Calculated properties

r2SCAN predicts that LuPaO4 [#59] has a bulk modulus of 210 GPa. r²SCAN+rVV10 gives the (130) surface of Ba2NbSi2 [Ibam] a surface energy of 0.63 J/m². r2SCAN gives Sc5Ir3 [#193] a volume of 19.1 Å³ per atom. r²SCAN+rVV10 gives Mo2O4(AsO4)F (0 0 1) [#113] a semilocal ionisation energy of 9.34 eV and a semilocal electron affinity of 6.36 eV.